Calculated properties

| formula | symmetry | system | theory | result |
|---|---|---|---|---|
| TiRu3B2 | Amm2 | - | DFT-r2SCAN | enthalpy of formation -0.5 eV/atom |
| LaPtSb | F-43m | - | the relaxation of a second structure type (r2SCAN) | DFT bandgap change ΔEg on going to the ZrBeSi-type phase -0.32 eV; relative volume change on going to the ZrBeSi-type phase -4.1 % |
| Mg2ZrAu | Ama2 | - | DFT-r2SCAN | enthalpy of formation -0.2 eV/atom |
| Y2Rh2IrAuHg2 | Pmmm | (101) surface | r2SCAN+rVV10 | surface energy 1.7 J/m^2 |
| NiCoMoS4 | P1 | - | r2SCAN+rVV10 | net spin moment 0.0 Bohr magnetons per atom |
| Y4O5 | I212121 | - | r2SCAN+rVV10 | net spin moment 0.0 Bohr magnetons per atom |
| Be2InSi2N5 | C2 | - | DFT-r2SCAN | volumetric mass density 4.51 g/cm3; ΔE vs. competing phases 113 meV atom⁻¹; crystal binding energy relative to isolated atoms 5.35 eV/atom |
| Ca(BrO3)2 | Fdd2 | - | DFT-r2SCAN | net spin moment 0.0 Bohr magnetons per atom |
| Fe6Co2Al | R-3 | - | DFT-r2SCAN | bulk modulus B0 180 GPa |
| NaBaAs | P63/mmc | - | HSEsol | calculated energy band gap 1.1 eV |
| Al2(CN2)3 | R-3c | - | DFT-HSE06 | calculated minimum direct band gap 4.21 eV |
| Zn3MoO6 | P31m | - | DFT-r2SCAN | volumetric mass density 4.35 g/cm3; ΔE vs. competing phases 147 meV atom⁻¹; crystal binding energy relative to isolated atoms 4.41 eV/atom |
| tetragonal FeSi2 | - | (110) surface | DFT-r2SCAN | surface energy 1.8 J/m^2 |
| Pb3Mg2O8 | C2/m | - | HSEsol | net spin moment 0.0 Bohr magnetons per atom |
| Rb10MnGa3Al6O20(OH)4 | P1 | - | DFT-HSE06 | calculated minimum direct band gap 1.62 eV; calculated Eg^SOC 1.60 eV |
| LiMnCuGa | F-43m | - | DFT-r2SCAN | volumetric mass density 6.16 g/cm3; ΔE vs. competing phases 34 meV atom⁻¹; crystal binding energy relative to isolated atoms 3.10 eV/atom; density of states at the Fermi level 0.17 per eV per atom |